Simulation summary

Task: estimate the r²SCAN+rVV10 result for the reaction Mo(PhEt)2 → C16H19Mo* + H* (by C-H scission, with the H going to the surface's N; Mo(PhEt)2 = bis(ethylbenzene)molybdenum) on bare TaN(100) (cubic, distorted) (1.54 nm² periodic slab model) (remark: a structure isn't fully relaxed; the ideal slab's distortion is peculiar to this cell).
Answer: Bader charge on the reacting Ta atom in the transition state 1.76 e, Bader charge on the reacting N atom in the transition state -1.71 e, Bader charge on the reacting C atom in the transition state -0.52 e and Bader charge on the reacting H atom in the transition state 0.25 e